DFT results

Formula, Space group, Case, Functional, Remark, Result
amorphous In-Zn-O with In:Zn = 1:2, -, "O atom (neighbours Zn at 1.90 Å (which has 4 O), Zn at 2.01 Å (5 O), In at 2.10 Å (5 O)), defect-free, melt-quenched sample 1", r2SCAN, not checked against measurements; a learned potential made the glass, "O 1s binding energy shift without final-state effects, relative to the O average in the defect-free film -0.40 eV"
OH-terminated amorphous SiO2 (4.1 OH nm⁻²), -, "bis(cyclopentadienyl)dimethylhafnium adsorbed on a full inhibitor layer of (dimethylamino)trimethylsilane (bound by SiMe3(NMe2) + H* → SiC3H9* + C2H7N; 2.8 per nm²), surface cell area 1.45 nm², p = 10 Pa", transition-state theory on rev-vdW-DF2//r2SCAN+rVV10, not checked against measurements; one patch of a glass that a learned potential made; the slab has a lower form; with estimated vibrations, "common logarithm of the fraction of sites occupied by the intact molecule at equilibrium at 250 °C, disregarding reactions -10.0"
low-density amorphous InGaZnO4 (5.24 g/cm³), -, "O atom (bonded to 3 In; 3.16 Å from the defect) at interstitial H (charge -1; as H on metal; nearest metals Zn at 1.6 Å, Zn at 2.6 Å, Ga at 2.7 Å, Zn at 3.1 Å and In at 3.1 Å)", r2SCAN, "not checked against measurements; a learned potential made the glass; usually not the lowest form at this charge; without the cell's charged background, about 0.2 eV higher per unit of positive charge; with the core hole its sign may differ", "O 1s binding energy shift without final-state effects, relative to the O average in the defect-free film -0.54 eV; initial-state ΔBE(O 1s) vs. the same atom without the defect -0.05 eV"
"freestanding Hf0.5Zr0.5O2 membrane with (001) faces and 6 cation layers, derived from the monoclinic P21/c polymorph", -, "alternating Hf and Zr planes, +3% biaxial strain, clean surfaces", r2SCAN+rVV10, not checked against measurements, "cation-plane spacing d(1–2), numbered from the outermost plane, mean of top and bottom 2.660 angstrom; cation-plane spacing d(2–3), numbered from the outermost plane, mean of top and bottom 2.585 angstrom; cation-plane spacing d(3–4), numbered from the outermost plane, mean of top and bottom 2.588 angstrom"
Mo, "Im-3m, No. 229", "[01-1]-oriented step edge, as found on vicinal surfaces inclined toward (111), on the (211) face, non-reconstructed (533) vicinal slab, 1 ML step height, 14.4 Å terrace width", r2SCAN+rVV10 on rescaled PBEsol geometries, "rough, as it depends on the slab's thickness; such dipoles came out smaller than the few measured ones", step dipole per period along the edge (positive values lower the work function) 0.114 D
gas-phase reaction SeH(NH2) → Se + NH3, -, -, transition-state theory on PBE0-D3(BJ), not checked against measurements; the products need a change of spin, log10(k∞/s⁻¹) at 200 °C -3.7; log10(k∞/s⁻¹) at 300 °C -0.8; log10(k∞/s⁻¹) at 400 °C 1.3
the gas-phase ion-pair formation e⁻ + InMe3(NH3) → InMe2(NH3)⁺ + CH3⁻ + e⁻, -, -, r2SCAN-D4//ωB97X-D3(BJ), not checked against measurements, minimum energy thermochemically required for the reaction at 0 K 7.77 eV
Ni-Al compound NiAl, "Pm-3m, No. 221", "S bound to the Ni vacancy, S with 8 Al and 6 Ni neighbors, incl. vacancy formation, μ_S from H2S with H2 released, μ_Ni from pure Ni", r2SCAN+rVV10 on rescaled r2SCAN geometries, not checked against measurements, solution energy E_sol excluding zero-point energy 2.68 eV; energy of dissolution (r2SCAN ZPVE included) 2.56 eV
LaNiSi2, Cmcm, "r2SCAN structure, axes c < a < b", r2SCAN, -, Sharvin conductance per unit area through the (111) plane 0.533 ×10¹⁵ S/m²
"In-Ga-Zn oxide (amorphous, 4:2:3 metal atomic ratio)", -, "O atom (bonded to 2 In and 2 Zn; 3.62 Å from the defect) at interstitial H (charge -1; as a hydroxyl; nearest metals Zn at 2.4 Å, Zn at 2.6 Å, Ga at 2.7 Å, In at 2.8 Å and In at 2.8 Å)", HSE06 on r2SCAN geometries, "such values missed their lab check; a learned potential made the glass; metals trap two of the electrons, and in HSE06 such forms are almost never as stable as charge +1", ¹⁷O quadrupole coupling C_Q (eQV_zz/h) -2.11 MHz
baddeleyite-type HfO2, -, "C_O-F_O, charge 0, spin 1/2, on the O site with 4 Hf at a mean 2.20 Å and the O site with 3 Hf at a mean 2.08 Å, about C1 symmetry, nucleus: O with 4 Hf at 2.13 to 2.27 Å, 2.75 Å from the atom with the most spin", HSE06, this charge is never the stable one, smallest-magnitude principal value of the ¹⁷O hyperfine tensor -7.18 MHz; intermediate-magnitude principal value of the ¹⁷O hyperfine tensor -7.43 MHz; oxygen-17 hyperfine interaction tensor eigenvalue farthest from zero -24.2 MHz; A_iso^core(¹⁷O) 4.28 MHz
CHCHCHC adsorbed on the Si-terminated (10-11) surface of hexagonal MoSi2, -, -, r2SCAN+rVV10//rev-vdW-DF2, the same calculation in rev-vdW-DF2 missed its lab check, formation energy relative to CH4(g) and H2(g) 4.78 eV
HfF4 in the amorphous phase, -, "reaction Hf(HCOO)2* + 2 F* → Hf vacancy + HfF2(HCOO)2(g) at a top Hf atom (originally bonded to 6 F), cell area 1.39 nm²", r2SCAN+rVV10, not checked against measurements; one site of one small amorphous model, energy to desorb the etch product 3.71 eV
amorphous Si3N4 with 4.3 NH2 and 4.3 NH per nm², -, "reaction [C5HF6O2]* + Mo(CO)6 → [C5HF6O2]Mo(CO)5* + CO at a full inhibitor layer of hexafluoroacetylacetone (enol) (bound by Hhfac + NH2* → C5HO2F6* + NH3; 1.7 per nm²), less one molecule per cell,, 1.16 nm² cell", r2SCAN+rVV10, not checked against measurements; its edge-sharing tetrahedra may be unusually reactive; one patch of a glass that a learned potential made; the slab has a lower form, "ΔE_TS (vs. separated reactants) 0.78 eV; E_TS − E_IS, with the adsorbed state as initial state (IS) 1.50 eV; reaction energy from the separated reactants to the adsorbed products 0.32 eV; net reaction energy with reactants and products at infinite separation 0.52 eV"
aqueous reaction with reactants H2O and Ge(GeH3)3(OGeH3) and products GeH3(OH) and Ge(OH)(GeH3)3, -, "1 mol dm⁻³ in pure water, undissociated forms, no explicit solvent", ωB97M-V/SMD//B3LYP-D4, checked against only a few measurements, ΔG at 25 °C -5.0 kJ/mol; electronic energy of reaction 12.6 kJ/mol
GaN(10-10) (initially clean) + 1.0 HCl(ads) per nm², -, cell area 0.99 nm², HSE06//r2SCAN+rVV10, -, highest occupied state of the slab's upper half relative to the vacuum level -6.79 eV; E_LUMO − E_vac for the upper half of the slab -3.90 eV